Computed values

According to GGA-PBE, Co2HfSi2 [I4/mmm] (-3% biaxial strain in the (001) plane) has a unit-cell edge length a of 3.624 Å, a length of lattice vector c of 9.858 Å, a ρ of 9.044 g/cc, an average nearest-neighbour interatomic distance of 2.344 Å, a minimum distance from Hf to its nearest neighbors of 2.818 Å and a longest Hf–neighbour distance in the first coordination sphere of 3.059 Å.